{"formula": "CoSi2(111)/rhombohedral Ga2O3(0001) interface", "xc": "r2SCAN+rVV10", "minimum distance across the interface d_min [Å]": 1.76, "interfacial dipole energy [eV]": 1.31}
{"formula": "Ga(010) on top of Ta-terminated TaN(10−11) (tungsten carbide type)", "xc": "r2SCAN+rVV10", "interfacial work of separation [J m-2]": 3.25, "work of adhesion (capped at twice the metal surface energy) [J m-2]": 2.64, "contact angle θ [°]": 0, "vertical distance across the interface [Å]": 2.26}
{"formula": "a-Si0.9Ho0.1O1.95 deposited on Si", "xc": "dielectric-dependent PBE0", "remark": "a learned potential made the glass; this method failed its lab check; 4f levels left out", "calculated insulator bandgap E_g [eV]": 8.701}
{"formula": "P4/mmm BaNb7O9(001) on R3m GeTe(11-20)", "xc": "r2SCAN+rVV10", "minimum distance across the interface d_min [Å]": 2.85, "interfacial dipole energy [eV]": -1.40}
{"formula": "Ta3B2(100) contact on RuP2(001)", "xc": "r2SCAN+rVV10 with HSE06 band edges", "remark": "this method failed a lab check: a barrier's change between two metals on one substrate", "Φ_Bn [eV]": 0.53, "Φ_Bp [eV]": 0.52}
{"formula": "Ti2AlN(0001)/Ca5P3O12F(0001) interface", "xc": "r2SCAN+rVV10", "minimum distance across the interface d_min [Å]": 2.12, "interfacial dipole energy [eV]": 3.28}
{"formula": "I-42d CuInSe2(110) on Cmc21 BaZnF4(010)", "xc": "r2SCAN+rVV10", "interfacial work of separation [J m-2]": 0.57, "minimum distance across the interface d_min [Å]": 2.25, "interfacial dipole energy [eV]": 0.93}
{"formula": "F-43m AlAs(110) on Fd-3m Ge(110), fit 2", "lab value": "the interface of Ge with AlAs: valence band offset = 0.9 eV (in size, crystalline Ge on AlAs, photoemission), conduction band offset = 0.55 eV (AlAs's edge is the higher, 300 K)", "xc": "r2SCAN+rVV10 with HSE06 band edges", "remark": "this method missed its lab check", "E_v(film) - E_v(substrate) [eV]": -1.23, "E_c(film) - E_c(substrate) [eV]": 0.08}